First-principles data

| Compound | Symmetry | Case | Theory | Density of states N(E) averaged over approximately E_F ± 0.2 eV [states/eV per atom] |
|---|---|---|---|---|
| MgGaN(100) | P4/nmm, no. 129 | 4.8 Å thick | PBEsol | 0.151 |